DFT results

Q: What does r2SCAN give for the (10-11) facet of BaPd3Cu2 intermetallic [P6/mmm] (Cu-terminated, with Pd beneath and, on the other side, BaPd2-terminated, with Cu beneath)?
A: The mean surface energy γ is 1.34 J/m² and the mean tensile surface stress averaged over in-plane directions is 1.0 N/m.

Task: estimate the r2SCAN result for the (110) surface of Cu2HgSiSeS3 [Cm] (ending in half a plane of Hg over Se and, on the other side, ending in half a plane of Hg over S).
Answer: mean surface energy γ 0.42 J/m² and mean tensile surface stress averaged over in-plane directions -0.1 N/m

Q: What does r2SCAN give for spinel magnesium indium sulfide(100) (terminated by half a plane of Mg, with In2S4 beneath)?
A: The mean surface energy γ is 0.48 J/m², the energy of occupied surface states above the valence band maximum is 0.37 eV and the mean tensile surface stress averaged over in-plane directions is 0.8 N/m.

Q: What does r2SCAN give for the (10-10) facet of Ba3In2Al3 intermetallic [P63/mmc] (terminated by 2 Ba, with 2 Al beneath and, on the other side, terminated by 2 Al, with Al beneath)?
A: The mean surface energy γ is 0.71 J/m² and the mean tensile surface stress averaged over in-plane directions is 0.2 N/m.

Q: What does r2SCAN give for the (100) surface of MnFe3B4 [Pm] (ending in FeB over FeB and MnB and, on the other side, ending in FeB over MnB)?
A: The mean surface energy γ is 2.67 J/m² and the mean tensile surface stress averaged over in-plane directions is 2.5 N/m.

Task: estimate the r2SCAN result for orthorhombic perovskite OsSrO3(010) (SrO-terminated, with O beneath and, on the other side, O-terminated, with Os beneath).
Answer: mean surface energy γ 1.35 J/m² and mean tensile surface stress averaged over in-plane directions 4.4 N/m

Task: estimate the r2SCAN result for the (101) facet of BaNiSn2Ge (barium nickel tin germanide) [I4mm] (terminated by half a plane of Ba, with Sn and Ni beneath and, on the other side, terminated by half a plane of Ba, with Sn and Ge beneath).
Answer: mean surface energy γ 0.75 J/m² and mean tensile surface stress averaged over in-plane directions 1.7 N/m

Q: What does r2SCAN give for the (10-10) facet of HfRhGa intermetallic [P-62m] (terminated by half a plane of Ga, with Rh beneath and, on the other side, terminated by half a plane of Ga, with HfRhGa beneath)?
A: The mean surface energy γ is 2.05 J/m² and the mean tensile surface stress averaged over in-plane directions is 1.2 N/m.